Simulation summary

Crystal; Case; Functional; Remark; log10(k_rev/s⁻¹) at 300 °C, per site at unit coverages
surface decomposition of CH₃CHC* to CH₂CHC* + H* on the Si termination of tetragonal-phase MoSi₂(112); -; harmonic transition-state theory on r²SCAN+rVV10//rev-vdW-DF2; the same calculation in rev-vdW-DF2 missed its lab check on barriers; 2.3
conversion of surface-bound BH₃ to surface-bound BH₂ and one H adatom on Rh(111) with acac preadsorbed at an areal density of 1.3 nm⁻²; 1.57 nm² cell, acac: acetylacetonate; harmonic transition-state theory on optB88-vdW//rev-vdW-DF2; "the same calculation in rev-vdW-DF2 missed its lab check on clean surfaces' barriers; a bond is so stretched that an adsorbate may be little more than its pieces"; 11.1
reaction MoCpN(CO)* → MoCp(CO)* + N* on Mo(110); -; harmonic transition-state theory on RPBE//rev-vdW-DF2; close to its periodic image, so may depend on the cell's size; 13.1
surface reaction SiH₃OH_ads → SiH₂OH_ads + H_ads on single-crystal Ru(0001); -; harmonic transition-state theory on r²SCAN+rVV10//rev-vdW-DF2; "the same calculation in rev-vdW-DF2 missed its lab check on barriers; a bond is so stretched that an adsorbate may be little more than its pieces; it probably has a faster way to split; no saddle was found on the path; a reactant or product has no intact minimum"; 7.3
SiF₂I₂_ad → SiF₂I_ad + I_ad on TiSi₂(021) (C49 phase, Si termination, axes b > c > a); -; harmonic transition-state theory on optB88-vdW//rev-vdW-DF2; "the same calculation in rev-vdW-DF2 missed its lab check on barriers; a pose with a barely broken bond is lower"; -0.5